DFT results

Within DFT-r2SCAN, the (001) facet of orthorhombic HfY2S5 in Pnma is found to have an ionization energy of 6.45 eV. The (001) facet of monoclinic Al4Ga2Be2O11 in C2/c was studied in DFT-r2SCAN, where its ionization energy equals 7.25 eV. Within DFT-r2SCAN, the (100) facet of cubic Cr3In2O12 in P213 (no spin) is found to have an ionization energy of 7.54 eV. Within DFT-r2SCAN, the (0001) facet of hexagonal IrAlO3 in P63/mmc is found to have an ionization energy of 5.37 eV.